Computed values

Within r2SCAN+U, FeO7SbY2 (space group Imma) is found to have a bulk modulus of 188 GPa. Mg16O48PdTi15 (space group R3) was studied in DFT-r2SCAN, where its atomic volume equals 10 A^3/atom. Within DFT-PBEsol, Sb3Ti5Zn (space group P63/mcm) is found to have a magnetization M of 0.0 μ_B/atom. Within HSE06 with spin-orbit coupling, BaSrCu4Te4 (space group P21/m) is found to have a ΔEg (smallest vertical gap minus band gap, HSE06 with SOC) of 0.02 eV and a HSE06 energy gap without minus with spin-orbit interaction of 0.17 eV. FeLiMnO4 (space group P4122) was studied in r2SCAN+U, where its modulus of rigidity equals 74 GPa and its Young's modulus equals 188 GPa. Within G0W0 with spin-orbit coupling, Ge8Se24Si3Zr (space group C2) is found to have a calculated bandgap of 2.3 eV. Al2Fe2Ir (space group I4/mmm) was studied in DFT-r2SCAN, where its magnetization M equals 0.9 μ_B/atom. Within r2SCAN+rVV10, BiCu2S4Sb (space group Pmn21) is found to have a modulus of rigidity of 29 GPa and a Young's modulus of 75 GPa.